Simulation summary

Calculations on a (010)-oriented surface of MgHf3Pt2 in Pmc21 (film 8.0 angstroms in thickness) with r2SCAN yield a surface energy σ of 1.68 J m⁻². Calculations on a (100)-oriented surface of Ta2MoGa2 in P4/mbm (film 10.0 angstroms in thickness) with r2SCAN yield a surface energy σ of 2.67 J m⁻². Calculations on a (10-10)-oriented surface of wurtzite CdTe (film 15.8 angstroms in thickness) with PBEsol yield a surface energy σ of 0.24 J m⁻². Calculations on a (101)-oriented surface of LaSc2In3 in P4/mmm (film 10.3 angstroms in thickness) with MACE-MPA-0 (machine-learned potential) yield a surface energy σ of 1.01 J m⁻². Calculations on a (100)-oriented surface of MgMnPd6 in I4mm (film 7.8 angstroms in thickness) with r2SCAN (remark: doubtful: it includes the strain energy of another functional's geometry) yield a surface energy σ of 1.62 J m⁻². Calculations on a (100)-oriented surface of ordered In0.8Ga0.2P0.8Sb0.2 in Imm2 (film 4.2 angstroms in thickness) with r2SCAN yield a surface energy σ of 0.52 J m⁻². Calculations on the (100) surface of Sc4SiTe3 in I4/mmm (8.5 Å film) with HSE06 (remark: doubtful: it includes the strain energy of another functional's geometry) yield a surface energy σ of 0.46 J m⁻². Calculations on a (110)-oriented surface of CaLa in P4/nmm (film 7.9 angstroms in thickness) with r2SCAN yield a surface energy σ of 0.62 J m⁻². With r2SCAN, we obtain for a (110)-oriented surface of ordered CuS0.5Te0.5 in I-42d (film 5.8 angstroms in thickness) a surface energy σ of 0.46 J m⁻². With PET-OMAD-S (machine-learned potential), we obtain for a (010)-oriented surface of TlCdBr3 in Pnma (film 6.1 angstroms in thickness) a surface energy σ of 0.19 J m⁻². Calculations on the (010) surface of Zn3SeTe2 in Cc (12.6 Å film) with PBEsol yield a surface energy σ of 0.37 J m⁻². Calculations on a (0001)-oriented surface of Ag6Al in R-3 (film 7.0 angstroms in thickness) with PBEsol yield a surface energy σ of 1.03 J m⁻². Calculations on a (110)-oriented surface of Mg4ZnGa in P4/mmm (film 11.5 angstroms in thickness) with PBEsol yield a surface energy σ of 0.78 J m⁻². With PET-MAD-S 1.6+D3(BJ) (machine-learned potential), we obtain for the (010) surface of MgBeSe2 in Cm (5.8 Å film) a surface energy σ of 0.64 J m⁻². With HSE06, we obtain for the (10-10) surface of AgAl5 in P-3m1 (12.4 Å film) (remark: doubtful: it includes the strain energy of another functional's geometry) a surface energy σ of 0.95 J m⁻². Calculations on the (10-10) surface of VMoF6 in R-3 (4.5 Å film) with LDA+U (remark: doubtful: it includes the strain energy of another functional's geometry) yield a surface energy σ of 0.67 J m⁻².